Calculated properties

With HISS, we obtain for ordered Ga0.5Al0.5P0.75Sb0.25 (space group Cmm2) a B_0 of 84 GPa.

Calculations on Ca2HfZrO6 (space group C2/m) with MACE-MPA-0 (machine-learned potential) yield a B_0 of 133 GPa.

With PBEsol, we obtain for Nb2Ni (space group I4/mcm) a B_0 of 208 GPa.

Calculations on AlO3Sn (space group P-31m) with PET-MAD-S 1.6 (machine-learned potential) yield a B_0 of 113 GPa.

Calculations on In2N3Sc (space group Cmc2_1) with PET-OMAD-S+D3(BJ) (machine-learned potential) yield a B_0 of 143 GPa.

Calculations on AcSe2Tl (space group R-3m) with PET-OMat-S (machine-learned potential) yield a B_0 of 33 GPa.

Calculations on CaRh2SrZn (space group Imm2) with PET-OMat-S (machine-learned potential) yield a B_0 of 66 GPa.

With SevenNet-0 (machine-learned potential), we obtain for CrTiCoSi (space group F-43m) a B_0 of 220 GPa.

With PBEsol, we obtain for Al5Pt (space group I4/mcm) a B_0 of 110 GPa.

Calculations on ordered NaSe0.75S0.25 (space group P3m1) with PET-OMat-S (machine-learned potential) yield a B_0 of 23 GPa.

With MACE-MPA-0 (machine-learned potential), we obtain for Al3Co2Ir (space group P4/mmm) a B_0 of 210 GPa.

With PBEsol, we obtain for Cu2ZnSiSe2Te2 (space group Fmm2) a B_0 of 65 GPa.

Calculations on Co4Fe3Ge2 (space group P-3m1) with PET-OMat-S (machine-learned potential) yield a B_0 of 170 GPa.

Calculations on GaAsO4 (gallium orthoarsenate) (space group C222_1) with PET-OMAD-S (machine-learned potential) yield a B_0 of 17 GPa.

Calculations on Mg4ZnGa (space group P4/mmm) with PBEsol yield a B_0 of 44 GPa.

Calculations on HfMg2O4 (space group C2/m) with r2SCAN yield a B_0 of 148 GPa.

Calculations on ordered GeS0.5Se0.25Te0.25 (space group Cm) with LDA yield a B_0 of 49 GPa.

Calculations on ordered Ga1.5Al1.5BAs4 (space group R3m) with PET-MAD-S 1.6 (machine-learned potential) yield a B_0 of 77 GPa.

With PBEsol, we obtain for TiTaAl2 (space group Pmmm) a B_0 of 143 GPa.

Calculations on CoNb3 (space group Fm-3m) with optB88-vdW yield a B_0 of 187 GPa.

Calculations on CaInLiY (space group F-43m) with PBEsol yield a B_0 of 41 GPa.

With PBEsol, we obtain for Mo2Ga (space group I4/mmm) a B_0 of 216 GPa.

Calculations on FeGa2 (space group Pmmm) with HSE06 yield a B_0 of 74 GPa.

Calculations on MoNi2 (space group P6/mmm) with PET-OMAD-S (machine-learned potential) yield a B_0 of 243 GPa.

Calculations on Ga2Mg6N (space group Fm-3m) with HSE06 yield a B_0 of 57 GPa.

Calculations on Sc2InYN4 (space group P2/m) with PBEsol yield a B_0 of 190 GPa.

With PBEsol, we obtain for CaCu2Se2SiTe2 (space group C2) (remark: doubtful: it relaxed to a cell whose proportions differ from the given one's by over 8%) a B_0 of 33 GPa.

With HSE06, we obtain for GeNTi2 (space group P6_3/mmc) a B_0 of 191 GPa.

Calculations on ordered Ba0.5Sr0.5AgZn (space group P-3m1) with HSE06 yield a B_0 of 32 GPa.

With HISS+SOC, we obtain for Al2Ga2GeSb2Te (space group C2) a B_0 of 58 GPa.

Calculations on AsSc2Sn (space group R-3m) with PBEsol yield a B_0 of 77 GPa.

With HSE06, we obtain for AuMg2Zn3 (space group R-3m) a B_0 of 80 GPa.